First-principles data

Compound & Symmetry & Functional & Remark & Formation energy [eV per atom] & measured \\
\hline
HgCd4S2Se3 & R3m, #160 & AM05 & - & -0.53 & - \\
NbTaTi2C4 & Pmmm, #47 & r²SCAN & - & -0.93 & - \\
InK4I3Br2 & C2/m, #12 & SCAN & doubtful: it includes the strain energy of another functional's geometry & -1.67 & - \\
BiTlMg & F-43m, #216 & WC & - & -0.11 & - \\
Cs2AlVTe4 & C2 & PBEsol & - & -0.64 & - \\
Cs2NaKSe2 & P4mm, #99 & r²SCAN & - & -1.06 & - \\
Ga3AlAs3Bi & R3m & r²SCAN & - & -0.33 & - \\
Al2PdNiTa2 & C2/m, #12 & r2SCAN+rVV10 & - & -0.48 & - \\
CdO & Pm-3m & LDA & doubtful: it includes the strain energy of another functional's geometry & -0.85 & CdO (fcc, Fm-3m): formation enthalpy -258.2 kJ/mol (298 K) \\
RuSr2N2 & I4/mmm, #139 & SCAN+rVV10 & - & -0.67 & - \\
SnAgCuY2 & Amm2, #38 & r2SCAN+SOC & - & -0.50 & - \\
Mg2Zn4TeSSe4 & C2/m & r2SCAN+rVV10 & - & -0.79 & - \\
NbZnLaCaO6 & P1, #1 & PBEsol & - & -2.81 & - \\
CdNa2I4 & Cmmm, #65 & PBEsol+D3(BJ) & - & -1.28 & - \\
In5PBi2Sb2 & R3m, #160 & PBEsol & - & 0.00 & - \\
SrCa2SnO & P4/mmm & r²SCAN & - & -1.75 & - \\
ZrHf3C4 & Pmmm, #47 & LDA & - & -1.00 & - \\
Nb2Ni3RhAl6 & I4mm & PBEsol & - & -0.61 & - \\
CaBePH & P3m1 & PBEsol & - & -0.83 & - \\
Pb4MgS5 & R-3m, #166 & HSE06 & - & -0.73 & - \\
wurtzite BeSe & P63mc & rev-vdW-DF2 & - & -0.83 & - \\
Al5Ge & Cmmm, #65 & PET-MAD-S 1.6 (machine-learned potential) & - & 0.10 & - \\
TiZrSr2O6 & Pm, #6 & SevenNet-0 (machine-learned potential) & - & -3.17 & - \\
MoWGe4 & C2/m, #12 & HSE06 & - & -0.06 & - \\
Cu2RuSc3 & P4/mmm, #123 & vdW-DF2 & - & -0.50 & - \\
Mg3CaO4 & Cmmm, #65 & HSE06 & - & -2.75 & - \\
Mg2Cd2ZnSe5 & I-4m2 & PBEsol & - & -0.83 & - \\
Hg3CdSeTe3 & Amm2, #38 & r²SCAN & - & -0.30 & - \\
Pt2SSe2Te & P3m1, #156 & r2SCAN+rVV10 & - & -0.41 & - \\
K4Na2AsBi & P-6m2 & r²SCAN & - & -0.51 & - \\
RbCdYBr3Cl3 & P1 & LAK & doubtful: it includes the strain energy of another functional's geometry & -2.09 & - \\
Al4Cu2Ag & I4/mmm, #139 & MACE-MPA-0 (machine-learned potential) & - & 0.01 & - \\